compound  symmetry  system  functional  magnetic moment per atom [μB per atom]
F1 Nd1 Te1  Cmme  -  HSE06 hybrid DFT  0.00
Fe1 Nb3  Fm3̄m  at the lattice parameters of Nb₃Ru  r2SCAN meta-GGA  0.35